Simulation summary

| Compound | Symmetry | System | Method | Distance between the film's outermost nuclei other than H [Å] | Shortest distance between two atoms other than H [Å] |
|---|---|---|---|---|---|
| R8 germanium | - | (11-20)-oriented surface, 11.1 Å film, hydrogen-capped | DFT (PBEsol) | 9.751 | 2.429 |
| lonsdaleite-type tin | - | (10-10)-oriented surface, 4.0 Å film, hydrogen-capped | DFT (PBEsol) | 1.231 | 2.787 |
| SnGe | F-43m | (110) surface, 8.7 Å film, hydrogen-capped | DFT (PBEsol) | 6.398 | 2.621 |
| 3C-silicon carbide | F-43m | (110)-oriented surface, 6.2 Å film, hydrogen-capped | DFT (PBEsol) | 4.596 | 1.867 |